Computed values

## SrAc2S2H4 (I4/mmm), (100) surface, 6.2 Å film
vdW-DF-cx results
ionization potential: 3.69 eV

## Ca2CdAsSb (Cmc21), Bi substituting for Cd, 1 in 6
vdW-DF2 results
energy of substitution: 1.65 eV

## A15 V3Ge (Pm-3n), Mn substituting for Ge, 1 in 8
PBEsol results
energy of substitution: 0.79 eV

## AlGa3P4 (No. 20), point defect Si_Ga (site 1 of 2), 1/12 substitution
r2SCAN results
energy of substitution: 1.74 eV

## Sn2TaBa3O9 (No. 10), point defect V_O[0] (site 1 of 4), supercell size: 30 atoms, reference: pure elements
LDA results
remark: doubtful: it includes the strain energy of another functional's geometry
energy of formation: 3.05 eV

## PdGdSb, (10-10) surface slab, roughly 8 Å in thickness, outermost Pd sites occupied by Au
HSE03 results
density of states within about 0.2 eV of the Fermi energy: 0.209 states/eV per atom
spin polarisation near the Fermi level: 3.57 %
maximum local spin moment: 7.179 μ_B

## In5As2Sb3(100) slab (No. 12), d_slab = 11.9 Å
LDA results
remark: doubtful: the cells may differ in a second way, such as a distortion that only some of them made, so their differences needn't come from the stated change
density of states within about 0.2 eV of the Fermi energy: 0.362 states/eV per atom

## KRuO3 (R-3m), (10-11) surface, 8.9 Å film
AM05 results
electron work function: 2.83 eV